At the B3LYP-D4/C-PCM level, the second transition state (TS2) on the pathway in which H₂F₃⁻ attacks Si(CH₂SiH₃)(OH)₂-NHSiH₃ (a cluster representing SiCN) in water and breaks its Si–N bond (3 further explicit waters, etchant at 1 mol/L, associative path; at this point: Si-N breaks) shows a Si-N distance (bond to the leaving group) of 2.418 Å and a magnitude of the imaginary frequency of 121 cm-1.
According to B3LYP-D4/C-PCM, the third transition state in the aqueous cleavage of the Si-N bond of Si(OH)2F-NHSiH3 (a cluster model of silicon nitride) by OH⁻ with N(CH3)4⁺ (3 further explicit waters, etchant at 1 mol/L, its parts already together, associative path; at this point: H transfer) has a Si-N distance (bond to the leaving group) of 2.051 Å and a magnitude of the imaginary frequency of 707 cm-1.